Computed values

When the (101) surface of Pd8Al21 (space group I41/a) (ending in Al over PdAl3) is calculated with r2SCAN meta-GGA, the tensile surface stress averaged over directions is 2.1 N/m.
When Tb on Ti's site in TiSiO4 (space group F-43m) is calculated with r2SCAN with HSE06 band edges (remark: further charges may be stable), the zero phonon line (electron capture at charge 0) is 3.72 eV, the relaxation energy (electron capture at charge 0) is 1.14 eV, the emission peak if radiative (electron capture at charge 0) is 2.58 eV and the emission width at 300 K (electron capture at charge 0) is 0.75 eV.
When monoclinic Ag₂CdGeTe₂Se₂ (space group C2, no. 5) is calculated with r2SCAN+rVV10, the nearest neighbours (Ge–Se) is 2.39 Å, the nearest neighbours (Ag–Se) is 2.60 Å, the nearest neighbours (Ge–Te) is 2.61 Å and the nearest neighbours (Cd–Se) is 2.70 Å.
We ran r2SCAN meta-GGA on the (101) surface plane of tetragonal Sr₃SiO₅ (strontium oxyorthosilicate) (space group P4/ncc, no. 130) (terminated by half a layer of O over O) and found that its surface energy is 1.00 J/m2.
When the Mg_Ga defect in tetragonal ordered In₀.₅Ga₀.₅N (space group I4̄2d, no. 122) (in equilibrium with the phases into which the crystal would decompose) is calculated with r2SCAN with HSE06 band edges, the formation energy with Fermi level at valence band top (charge 0) is 1.92 eV and the formation energy with Fermi level at valence band top (charge -1) is 1.97 eV.
We ran HSE06 hybrid DFT on the V_O defect in tetragonal HfSiO₄ (hafnium(IV) silicate) (space group I4₁/amd, no. 141) (remark: some electrons of v_O(-3) may be the host's own) and found that its transition level above valence band (-2/-3) is 6.68 eV and its transition level below conduction band (-2/-3) is 0.56 eV.
When the (110) surface of Ca3Ga2P4 (space group C2/c) (ending in P over Ga, from the bulk band edges) is calculated with HSE06 hybrid DFT, the ionization potential is 4.08 eV.
We ran r2SCAN meta-GGA on the (0001) surface plane of NiAs-type nickel bismuthide (space group P6₃/mmc, no. 194) (terminated by half a layer of Bi over Ni) and found that its outer atoms move out from slab middle (Bi) is -0.06 Å.
When vacancy-mediated calcium self-diffusion in hexagonal CaHgSn (space group P6₃mc, no. 186) (path: the easiest) is calculated with r2SCAN on a learned potential's paths, the migration barrier is 1.56 eV.
When diffusion of the Cl_O-V_O complex in θ-aluminum(III) oxide (+3 charge state) is calculated with RPA+ on HSE06's orbitals (remark: r2SCAN's value in the smaller cell, where this and the later corrections are taken, differs from the larger cell's by 0.23 eV; this method missed its lab check), the migration barrier (along [0 1 0]) is 2.43 eV.
We ran HSE06 hybrid DFT on the F_O defect in tetragonal Ca₃Al₂O₆ (C3A) (space group I4/mmm, no. 139) (site 8g at 0 0.5 0.08) and found that its transition level above valence band (+1/0) is 3.65 eV, its transition level below conduction band (+1/0) is 0.56 eV, its transition level above valence band (0/-1) is 3.96 eV and its transition level below conduction band (0/-1) is 0.24 eV.
We ran r2SCAN with HSE06 band edges on interstitial H in Sr2AlNbO6 (space group Fm-3m) (in the growth that favours it most) and found that its formation energy with Fermi level at valence band top (charge +1) is -1.04 eV, its formation energy with Fermi level at valence band top (charge 0) is 2.66 eV and its formation energy with Fermi level at valence band top (charge -1) is 6.55 eV.